First-principles data

| Formula | Case | Functional | Remark | Singlet–triplet splitting ΔE_ST (singlet minus triplet, no ZPE) [eV] |
|---|---|---|---|---|
| gaseous W(OH)2 | name: dihydroxotungsten | r2SCAN-D4//ωB97X-D3(BJ) | the singlet is spin-contaminated, so the true gap is probably about twice this; a ground state's spin is unsure | -0.12 |
| gaseous Ru(NH2)⁻ | triplet, anion of: amidoruthenium | PBE0-D3(BJ)//ωB97X-D3(BJ) | the singlet is spin-contaminated, so the true gap is probably about twice this; a ground state's spin is unsure | 0.45 |
| gaseous FeCp(SiH3)(CO) | name: carbonyl(cyclopentadienyl)(silyl)iron | PBE0-D3(BJ)//ωB97X-D3(BJ) | the singlet is spin-contaminated, so the true gap may differ much | 0.41 |
| gaseous ReI4⁺ | triplet, cation of: rhenium tetraiodide | B2GP-PLYP-D3(BJ)//ωB97X-D3(BJ) | the singlet is spin-contaminated, so the true gap is probably about twice this | 0.18 |